| crystal | case | method | remark | result |
|---|---|---|---|---|
| interface between In(101) and Sr-terminated SrVO$_3$(001) | - | r²SCAN+rVV10 | - | W$_{sep}$ 0.64 J m-2; effective work of adhesion min(W$_{sep}$, 2γ_metal) 0.64 J m-2; equilibrium wetting angle θ$_{eq}$ 76 deg; interface distance d$_{int}$ 2.95 angstrom |
| P$\bar{3}$m1 Ni$_2$In$_3$(10$\bar{1}$0) grown on Pnma NiGe(011) | - | r²SCAN+rVV10 | - | W$_{sep}$ 2.57 J m-2; minimum atom–atom distance between film and substrate 2.18 angstrom; contact potential difference Φ(film) − Φ(substrate) -0.49 eV |
| Si→B substitution at the NiSi$_2$/Si(111) interface (type A) | sheet concentration of 0.49×10¹⁴ atoms/cm² | r2SCAN | the Fermi level reaches a band edge; an idealized interface; this method failed its lab check | change in n-type Schottky barrier height (doped − undoped) 0.16 eV |
| I4/mcm Mo$_5$Si$_3$(101) grown on R$\bar{3}$ ZnPdF$_6$(01$\bar{1}$2) | - | r²SCAN+rVV10 | this method failed a lab check: work of separation | W$_{sep}$ 3.83 J m-2 |
| Imma MgB$_7$(001) grown on R$\bar{3}$m Ca$_2$Pt$_3$O$_8$(0001) | - | r²SCAN+rVV10 with HSE06 band edges | - | valence band offset of the film with respect to the substrate 0.47 eV; conduction band offset of the film with respect to the substrate -0.33 eV |
| Pm$\bar{3}$m SrTiO$_3$(110) grown on F$\bar{4}$3m AlP(110) | - | r²SCAN+rVV10 | - | W$_{sep}$ 1.72 J m-2; minimum atom–atom distance between film and substrate 1.83 angstrom; interface dipole -1.94 eV |
| amorphous Mg0.9Sr0.1O0.73N0.18 on GaN | - | r²SCAN with hybrid band edges | a learned potential made the glass | valence-band offset ΔE$_v$ (hole barrier) -0.075 eV |
| 1L-PdS$_2$ supported on Cu$_3$Au(111) | - | r²SCAN+rVV10 | - | unrelaxed W$_{sep}$ 0.998 J m-2; vertical distance between the monolayer and the surface 2.246 angstrom; WF of the contact 4.910 eV; change in E$_{vac}$ after adding the 2D layer -0.332 eV |
| P6$_3$mc MgTe(10$\bar{1}$0) grown on F$\bar{4}$3m BP(110) | - | r²SCAN+rVV10 with HSE06 band edges | - | valence band offset of the film with respect to the substrate -0.22 eV; conduction band offset of the film with respect to the substrate 0.94 eV |
| I$\bar{4}$2d MgSiAs$_2$(101) grown on I$\bar{4}$2d AgAlSe$_2$(101), fit 3 | - | HSE06 | this method missed its lab check | valence band offset of the film with respect to the substrate 0.06 eV; conduction band offset of the film with respect to the substrate -0.50 eV |
| P4$_2$/mnm MgF$_2$(110) grown on P$\bar{3}$m1 ZrS$_2$(0001) | - | r²SCAN+rVV10 with HSE06 band edges | - | valence band offset of the film with respect to the substrate -4.68 eV; conduction band offset of the film with respect to the substrate 3.28 eV |
| interface between Al$_3$Sc(111) and Pt$_2$Si(100) | - | r²SCAN+rVV10 | this method failed its lab check | W$_{sep}$ 3.15 J m-2; effective work of adhesion min(W$_{sep}$, 2γ_metal) 3.00 J m-2; equilibrium wetting angle θ$_{eq}$ 0 deg |
| In$_2$AsP(110) covered by Nb$_3$Au$_2$ | - | r2SCAN | - | interfacial energy 0.31 J m-2 |
| diamond(111) covered by V$_3$Rh | - | r2SCAN | - | interfacial energy 3.59 J m-2 |
| Fm-3m Co(100) on Cmcm ScGe2(010) | - | r²SCAN+rVV10 | - | W$_{sep}$ 3.70 J m-2; minimum atom–atom distance between film and substrate 2.36 angstrom; contact potential difference Φ(film) − Φ(substrate) -0.59 eV |
| F-43m AlSb(110) on P-4m2 InGaSb2(100) [zincblende (110)], fit 3 | - | r²SCAN+rVV10 | this method missed its lab check | valence band offset of the film with respect to the substrate -0.52 eV; conduction band offset of the film with respect to the substrate 0.88 eV |